LAK on r²SCAN+rVV10 geometries gives Nb-doped 2H-MoTe2 (P63/mmc) with 3.12% of Mo sites substituted (4.1×10²⁰ cm⁻³) (bulk layered compound, periodic impurities in the neutral charge state, lattice vectors from r2SCAN+rVV10 before doping, SOC off) (remark: not checked against measurements) a dopant scattering potential for holes (rms matrix element times cell volume, between states 0.89 Å⁻¹ apart and 0.13 eV from the band edge) of 34 eV Å³.
r²SCAN+rVV10 predicts that the removal of one surface atom as GeO(g) on bare buckled-dimer Ge(100), p(2×2) cell, following oxygen adsorption to 1.6 × 10¹⁴ cm⁻² (1.28 nm² supercell) (remark: not checked against measurements; a rebuilt layer, which a real surface needn't reach; an upper bound) has a removal energy (at the easiest site found, with any ligands taken from the surface) of 3.66 eV.
transition-state theory on PBEsol predicts that a single Cu adatom on Cu(111) with W in a quarter of its top layer (remark: not checked against measurements; the added element's arrangement is assumed; the prefactor is assumed, and may be tenfold off) has a rate per path of exchange with a surface atom (25 °C) of 32000 s⁻¹, a rate per path of exchange with a surface atom (100 °C) of 1.2e+06 s⁻¹, a rate per path of exchange with a surface atom (250 °C) of 7.2e+07 s⁻¹ and a rate per path of exchange with a surface atom (400 °C) of 7e+08 s⁻¹.
PBE0-D3(BJ) on r²SCAN+rVV10 geometries gives the reaction Si-H + H2 → Si-H + H2 of one molecule with one Si-H bond in a-SiC:H with 42 at.% H (modeled as Si40C44H60) (minimum encountered when sampling such bonds) (remark: the same calculation in r2SCAN+rVV10 missed its lab check on reaction energies; the glass is a bond-switching model; an exchange, so it measures only a rearrangement of the glass) a reaction energy (from the free gas and the empty glass, with the by-product removed to the gas, negative if favourable) of 0.00 eV.
r²SCAN gives Ga migration by the interstitial mechanism in diamond cubic Si in Fd-3m (path: the lowest for long-range travel, charge +1) (remark: this method missed its lab check) a migration volume (positive if pressure raises the barrier) of 2.8 Å³, a slope of the migration barrier with tensile biaxial strain in the (001) plane of -22 meV/%, a slope of the migration barrier with tensile strain under uniaxial stress along [110] (minimum over orientations) of -64 meV/% and a slope of the migration barrier with tensile strain under uniaxial stress along [110] (maximum over orientations) of 44 meV/%.
r²SCAN+rVV10 predicts that the reaction HfCp(NMe2)3 → C11H22HfN3* + H* (by C-H scission; HfCp(NMe2)3 = (cyclopentadienyl)tris(dimethylamido)hafnium) at a full inhibitor layer of C6H6 (bound by C6H6 → C6H6*; 2.5 per nm²), less one molecule per cell, on bare Ru(0001) (1.57 nm² cell) (remark: not checked against measurements; an unconfirmed saddle; the inhibitors move aside, over an unknown barrier) has a transition-state energy (relative to the separated reactants) of -0.84 eV, an activation barrier (from the adsorbed state) of 0.70 eV and a shift of the transition-state energy by the inhibitor (inhibited less uninhibited surface, each at its best site) of 2.21 eV.
scalar-relativistic MP2 predicts that a pair of neutral Ca and Ru atoms in vacuum (lowest-lying state found, classical elastic scattering, repulsive part of the interaction, vs. relative kinetic energy) (remark: not checked against measurements; far from CCSD(T), as second order isn't enough) has a momentum-transfer cross section (at 100 eV) of 3.72 Å², a momentum-transfer cross section (at 300 eV) of 2.38 Å², a momentum-transfer cross section (at 1000 eV) of 1.32 Å² and a momentum-transfer cross section (at 3000 eV) of 0.656 Å².
HSE06 (partly with r²SCAN force constants) + T-matrix and Boltzmann transport predicts that a Bi substitutional on Zn (Bi_Zn) in ZnO (charge state +1, free-carrier scattering neglected, defect concentration 1 × 10²⁰ cm⁻³) (remark: the same calculation in r2SCAN missed its lab check on dopants that give free carriers) has a mean phonon-defect scattering rate from the mass change alone (1.5 THz) of 11 ns⁻¹, a mean phonon-defect scattering rate from the mass change alone (2 THz) of 91 ns⁻¹, a mean phonon-defect scattering rate from the mass change alone (3 THz) of 33 ns⁻¹ and a mean phonon-defect scattering rate from the mass change alone (4 THz) of 30 ns⁻¹.
RPBE predicts that BaTiO3 in P4mm, no. 99 (tetragonal perovskite structure, in tension along [001], other stresses relaxed) (remark: in r2SCAN the structure is unstable, or nearly so, even before it's strained) has a true tensile stress (at 40% tensile strain) of 12.0 GPa, a true tensile stress (at 42.5% tensile strain) of 11.7 GPa and a true tensile stress (at 45% tensile strain) of 11.2 GPa.
r²SCAN on r²SCAN+rVV10 geometries predicts that the reaction Si-O + HF → Si-F + H-O of one molecule with one Si-O bond in amorphous SiO2 (densified) (minimum encountered when sampling such bonds) (remark: the same calculation in r2SCAN+rVV10 missed its lab check on reaction energies; the glass is a bond-switching model) has a reaction energy (from the free gas and the empty glass, negative if favourable) of -1.08 eV.
r²SCAN+rVV10 predicts that the reaction SiH4(g) + H* → SiH3* + H2(g) (exchange with a surface group; the molecule's Si atom gives one of its own H atoms to the leaving group, and takes the surface's) at a surface Si atom on H-covered pseudomorphic Si0.75Ge0.25(001)-2×1 with the in-plane lattice of Si, film strain −1.0% (2.36 nm² supercell) (remark: one random arrangement of the alloy) has a length of the new Si-Si bond in the product of 2.33 Å and a length of the new Si-H bond in the product of 1.49 Å.
PBEsol + dilute-defect thermodynamics with r²SCAN vibrations gives Hf_Si–Si_i complex in HfSi in Pnma, no. 62 (minimum-energy arrangement from the configurations searched) (remark: not checked against measurements) a log10 of the equilibrium concentration per lattice site at 400 °C (stoichiometric crystal) of -53.8, a log10 of the equilibrium concentration per lattice site at 400 °C (0.2 at.% excess Hf) of -39.2 and a log10 of the equilibrium concentration per lattice site at 400 °C (0.2 at.% excess Si) of -62.7.
DFT-LDA gives dual cation-doped m-ZrO2 (P21/c) with La on 3.12% and Ga on 3.12% of cation sites and charge-compensating vacancies on 1.56% of O sites (zero external stress, random alloy modelled by one Zr30LaGaO63 SQS) a mean static permittivity (at fixed strain) of 20.0, a lowest principal static permittivity (at fixed strain) of 16.9, a middle principal static permittivity (at fixed strain) of 21.0 and a highest principal static permittivity (at fixed strain) of 22.2.
optB88-vdW//rev-vdW-DF2 gives the bond scission of adsorbed N(CH3)2 that gives CH3NCH2* and H* on tungsten (110) (remark: not checked against measurements) a reaction energy (each species adsorbed separately) of -0.80 eV.
CCSD(T)//ωB97X-D3(BJ) predicts that dissociative electron capture by Si2H3 in the gas phase giving SiH2 + SiH⁻ (parent molecule: disilenyl radical) (remark: not checked against measurements) has a thermochemical threshold energy at 0 K of 1.12 eV.
HSE predicts that an interstitial Ti atom (Ti_i) in monoclinic HfO2 (overall spin moment 1 μB when the defect charge is +1, 0 μB when it is 0) (remark: the spin is unsure; the host also self-traps holes; such values missed their lab check) has an emission width at 0 K (hole capture at charge 0) of 0.46 eV.